DFT results

Ba-doped antipolar orthorhombic Pbca Hf0.5Zr0.5O2 with 6.25% Ba on the cation sites and 3.12% charge-compensating O vacancies on the O sites, clamped to the polar phase's (001) plane at +2% biaxial strain, in its own lowest orientation, one quasi-random Hf15Zr15Ba2O62 cell
functional: r2SCAN+rVV10
mean Bader charge of Ba: 1.54 e
mean Bader charge of Hf: 2.72 e
mean Bader charge of Zr: 2.67 e
mean Bader charge of O: -1.35 e